- In3Al4As4P3 in #160: SevenNet-0 (machine-learned potential) elastic constant C44 17.44 GPa, Poisson's ratio (Hill average) 0.327, Vickers hardness (empirical estimate) 3.567 GPa, longitudinal speed of sound in a polycrystal 4.754 km/s, transverse speed of sound in a polycrystal 2.413 km/s, elastic Debye temperature 276.5 K
- C12H20CoN2O12 in #12: rVV10 lattice constant a 11.94 Å, lattice constant b 9.474 Å, lattice constant c 7.668 Å, density 1.702 g/cm³, mean distance to the nearest neighbour 1.129 Å, β of the conventional cell 94.14 °
- Pd4Cu3Ga in #65, Cmmm configuration, 42% heteroatomic pairs: rMS-RPBEl (remark: doubtful: it includes the strain energy of another functional's geometry) formation energy -0.3 eV/atom
- Cu9In4 in P-43m, at 2.5 GPa: r2SCAN density of states within about 0.4 eV of the Fermi level 0.179 states/eV per atom
- Cs2LiCrF6 in #164: PBEsol magnetic moment 0.3 μB/atom
- ZrNbSe4 in #10: GFN1-xTB (tight binding) (remark: doubtful: it relaxed to a cell whose proportions differ from the given one's by over 8%) density of states within about 0.2 eV of the Fermi level 1.229 states/eV per atom
- SrLi2Au2Al2 in #166, using the SrMg2Au2Al2 cell parameters: PET-OMat-S (machine-learned potential) shear modulus (Hill average) 12.14 GPa, Young's modulus (Hill average) 30.95 GPa, elastic constant C11 73.31 GPa, elastic constant C12 38.55 GPa, elastic constant C13 9.77 GPa, elastic constant C33 15.55 GPa
- Y5Ge2O12 in #12: SevenNet-0 (machine-learned potential) formation energy -2.9 eV/atom
- Ta3In2S6 in #155: PBEsol volume 20 Å³/atom
- Cu2FeSiS4 in Pmn21, spins up-up-down-down: PBEsol mean distance to the nearest neighbour 2.192 Å
- ordered LaAl0.75Ga0.25 in #12: HSE06 calculated band gap 0.0 eV
- ordered Cd0.5Zn0.5S in #115, (110) in-plane biaxial strain of +0.8%: PBEsol lowest optical phonon at the zone centre (negative if imaginary) 44.30 cm⁻¹, mean electronic relative permittivity 6.296, long-wavelength refractive index (mean over directions) 2.509
- SrPd2CdAl in #119: HSE06 lowest optical phonon at the zone centre (negative if imaginary) 70.16 cm⁻¹
- cotunnite HfO2 in Pnma: mTASK electron effective mass 0.93 m_e
- CrNb2CN2 in #164: MACE-MPA-0 (machine-learned potential) formation energy -0.7 eV/atom
- LaAuS2 in #7: MACE-MPA-0+D3(BJ) (machine-learned potential) volume 27 Å³/atom